1. amorphous In-Ga oxide (In:Ga = 1:2), O atom (bonded to 2 In and 2 Ga at 1.90 to 2.36 Å), defect-free, quenched sample 6: r2SCAN with semicore states (remark: such values missed their lab check; a learned potential made the glass) ¹⁷O quadrupole coupling constant (C_Q) 2.01 MHz
2. hexagonal GaN, B_N center, q = -1, S = 1/2, no electron-phonon scattering, orientational average: HSE06 (partly with r2SCAN force constants) + T-matrix and Boltzmann transport (remark: the same calculation in r2SCAN missed its lab check on dopants that give free carriers; the defect's scattering is probably a little low; leaves out scattering by the defect's spin or reorientation; the change in the bonds probably reaches beyond the atoms calculated; from a small supercell, whose images affect the defect strongly) defect concentration nd that lowers κL by 10% at room temperature 4.3e+18 per cm³, defect concentration nd that lowers κL by 50% at room temperature 5.6e+19 per cm³
3. monoclinic HfO2 [P21/c], Ba_Hf–H_i center, ground-state configuration in each charge state: hybrid DFT (HSE06) (remark: not checked against measurements) thermodynamic transition level ε(-1/-3) relative to the valence band maximum at a hydrostatic volumetric strain of -1.5% 4.408 eV, thermodynamic transition level ε(-1/-3) relative to the valence band maximum at a hydrostatic volumetric strain of +1.5% 4.372 eV, ε(-1/-3) − E_VBM at +2% biaxial (001) strain 4.421 eV, defect level E(-1/-3) − Ev, uniaxially stressed along [100] to +1% strain 4.363 eV
4. an O vacancy near the interface of HfO2/SiO2 on Si0.75Ge0.25(001) strained to Si, 1.3 Å into the amorphous SiO2 from interface 1, the upper (001) face of Si0.75Ge0.25 against SiO2, at a site bonded to 2 Si: hybrid DFT (HSE06) (remark: one site in one model; one charge is only metastable; not converged with the cell's size; this method missed its lab check) trap energy ET − EV for the +2/0 transition, with respect to the Si0.75Ge0.25 valence band -0.52 eV, energy from the +2/0 defect transition level up to the Si0.75Ge0.25 CBM 1.44 eV, defect level (+2/0) above EV of a-SiO2 3.60 eV, CTL (+2/0) depth below the a-SiO2 CBM 3.87 eV, defect level (+2/0) above EV of a-HfO2 2.93 eV, CTL (+2/0) depth below the a-HfO2 CBM 2.62 eV
5. amorphous In-Zn-O with In:Zn = 1:2, Zn atom (bonded to 4 O at 1.89 to 2.07 Å), melt-quench model no. 6, without defects: LAK on r2SCAN geometries (remark: such values missed their lab check; a learned potential made the glass) electric quadrupole interaction constant C_Q(⁶⁷Zn) 27.9 MHz
6. bare (110) surface of NiAl, ordered monolayer of the alkyne C8H6 (R-C≡CH → RCC* + ½ H2, R = phenyl), surface density 3.46 molecules per nm², 2 in each cell: rev-vdW-DF2 (remark: not checked against measurements) reaction energy per molecule relative to the uncoated surface and gas-phase molecules (negative = favorable) -1.49 eV, monolayer formation energy per unit area from the uncoated surface and the gas (negative if favourable) -5.2 eV/nm², φ (uncoated substrate) 4.91 eV
7. short-circuited W(110)/Hf0.5Zr0.5O2(001)/W(110) capacitor with a polar Pca2_1 film, 8 cation planes thick, ordered alloy, bcc W strained to fit the film, abrupt single-domain model, polarization counted from cubic fluorite, with Ti in place of the metal of the electrode's first plane at its top interface, at the top electrode: r2SCAN+rVV10 (remark: this method missed its lab check; a band edge is near the Fermi level in r2SCAN+rVV10, so carriers may spill into the film; electrons in the film probably pin an interface's barrier; includes any change in the interface's bonding) change in electron Schottky barrier height on polarization reversal (P away from minus toward the electrode) 0.89 eV
8. GeSe2 (amorphous), reaction Se-Se + HBr → Se-Br + H-Se of one molecule with one Se-Se bond, at one 2.34 Å bond picked for a low transition state and for a low product, with the attacked Se bonded to 1 Se and 1 Ge, and the leaving Se to 1 Se and 1 Ge at an angle of 101° to the bond: PBE0-D3(BJ) on r2SCAN+rVV10 geometries (remark: a learned potential made the glass; the highest of 2 saddles) calculated E_LUMO − E_HOMO at Γ for the TS cell 2.59 eV
9. P42/nmc HfO2 containing 3.12 cation% Ca, compensating O vacancies on 1.56% and further uncompensated O vacancies on 3.12% of the O sites, 0 GPa, Hf31CaO61 quasirandom supercell, single configuration: r2SCAN+rVV10 (remark: the tetragonal cell is distorted, and is tetragonal only on average) effective coordination number of Ca 6.5, mean bond length at Ca sites 2.348 Å, effective coordination number of Hf 6.4, mean bond length at Hf sites 2.131 Å, effective coordination number of O 3.4, mean bond length at O sites 2.136 Å
10. pristine Si(001)(2×1), band of the bend of CH bonded to three Si (mixed with the scissor of AsH2 bonded to Si; 3 modes per cell) at the reacting site after the step AsH3(g) → AsH2* + H* (at the two atoms of one dimer (bare Si and bare C)), simulation cell of 2.4 nm²: DFT (PBEsol) (remark: the product may have lower forms) intensity-weighted mean harmonic frequency 911 1/cm
11. intergranular tin diffusion along the Σ3(112)[1-10] symmetrical tilt boundary in fcc rhodium: RPBE (remark: the same calculation in r2SCAN missed its lab check) Q along [1-10] (formation + migration) 2.14 eV, Q along [11-1] (formation + migration) 2.37 eV, activation energy difference relative to bulk diffusion, along the easiest direction -1.03 eV, Qgb − Qv + E_seg (minimum over directions, E_seg < 0 for segregation) -1.33 eV
12. second transition state in the aqueous oxidation of the Si-Ge bond of Si(OH)3-GeH3 (a cluster model of SiGe) by H2O2 with F⁻, 3 further explicit waters, etchant at 1 mol/L, its parts already together, multistep oxidation; at this point: Si-Ge breaks: ωB97M-V/SMD//B3LYP-D4 Wiberg bond index of the Si–Ge bond to the leaving group 0.36, intrinsic atomic orbital (IAO) charge on the Si center 1.85 e, intrinsic atomic orbital (IAO) charge of the departing germanium -0.27 e
13. monoclinic InGaZnO4 [P2/m], Li_Zn–F_i center, ordered cation arrangement, net magnetization 3 μB (q = +1), 2 μB (q = 0), local-minimum rather than ground-state structure for q = 0: hybrid DFT (HSE06) (remark: the same atoms are lower as another defect; such energies were too low in their lab check) photon energy of vertical emission on electron capture at charge +1, if radiative 1.41 eV, vertical absorption energy for exciting a valence band electron to the defect at charge +1 1.61 eV
14. Si4O5N2 layer on the (001) surface of silicon, Si atom (bonded to 1 H at 1.47 Å, 1 N at 1.71 Å and 2 Si at 2.33 to 2.35 Å; bonded to the added H; 1.2 Å into the Si from the interface) at interstitial H (charge 0; spin moment 1 μB; at the interface) in a stack: r2SCAN ΔSCF on HSE06 geometries (remark: atoms' shifts narrowly missed their lab check; one small model of the interface; the mean of any spin-split line; atoms move off their sites; the frozen core made Si's shifts 12% too large in test molecules) Si 2p binding energy shift with respect to the average in the interior of defect-free silicon 0.50 eV
15. zinc-blende AlAs [F-43m], vacancy of As, net spin 1 μB at charge 0 and 0 μB at charge -1: hybrid DFT (HSE06) (remark: one charge is never the lowest (negative U); such barriers missed their lab check, and real ones can be far lower) Eb,n (classical, CC diagram, q = 0 before capture) 0.05 eV, Marcus-theory energy barrier to electron capture, initial charge 0 0.07 eV, nonradiative hole capture barrier in the Marcus approximation, charge state -1 before capture 0.24 eV
16. 4H-SiC [P63mc], Cl_C–F_i center, 4H polytype, charge +1, spin 1/2, on the hexagonal site of C, about C1 symmetry, nucleus: Si with 4 C at 1.87 to 1.90 Å, 3.15 Å from the atom with the most spin: r2SCAN on HSE06 geometries (remark: the isotropic part lacks core polarization) isotropic hyperfine constant a(²⁹Si) -25.0 MHz, ²⁹Si anisotropic hyperfine parameter b (with A∥ = a + 2b) -1.32 MHz